Computed values

With LAK on r²SCAN geometries, we obtain for an O atom (bonded to 2 Ga and 1 Zn; 2.88 Å from the defect) at an O vacancy holding two H (charge +2; as one H on metal and a hydroxyl; the missing O was bonded to 2 In and 1 Ga; nearest metals Ga at 1.8 Å, In at 2.3 Å, In at 2.4 Å, Ga at 3.2 Å and In at 3.4 Å) in reduced-density amorphous InGaZnO4 (ρ = 5.24 g cm⁻³) (remark: such values missed their lab check; a learned potential made the glass) a C_Q(¹⁷O) of 5.10 MHz.
With HSE06 on r²SCAN geometries, we obtain for an O atom (bonded to 3 In; 3.76 Å from the defect) at interstitial H (charge -1; as a hydroxyl; nearest metals In at 2.2 Å, In at 2.4 Å, In at 2.5 Å, In at 3.0 Å and In at 3.4 Å) in non-crystalline In2O3 (remark: such values missed their lab check; a learned potential made the glass; it may ionize in a larger cell; metals trap two of the electrons, and in HSE06 such forms are almost never as stable as charge +1) a C_Q(¹⁷O) of 4.79 MHz.